isolated V⁰–Pt⁰ atom pair, pair energy minus the sum of the isolated-atom energies, lowest state found
functional: scalar-relativistic MP2
remark: not checked against measurements; lacks spin-orbit coupling, which matters here
interaction potential at an internuclear distance of 1 Å: 140.0 eV
interaction potential at an internuclear distance of 1.1 Å: 83.35 eV
interaction potential at an internuclear distance of 1.2 Å: 48.78 eV
interaction potential at an internuclear distance of 1.3 Å: 26.97 eV
interaction potential at an internuclear distance of 2 Å: -3.812 eV

amorphous In2O3, In atom (with a share of the trapped electrons; neighbours O at 2.18, 2.19, 2.20 and 2.25 Å; nearest metal In at 3.04 Å; 2.29 Å from the defect) at interstitial H (charge -1; as a hydroxyl; nearest metals In at 2.3 Å, In at 2.6 Å, In at 2.7 Å, In at 2.8 Å and In at 3.0 Å)
functional: HSE06 ΔSCF on r2SCAN geometries
remark: not checked against measurements; a learned potential made the glass; it may ionize in a larger cell; metals trap two of the electrons, and in HSE06 such forms are almost never as stable as charge +1; includes a lasting rearrangement of the glass; without the cell's charged background, about 0.2 eV higher per unit of positive charge
E<sub>B</sub>(In 3d) − ⟨E<sub>B</sub>(In 3d, defect-free film)⟩: 0.01 eV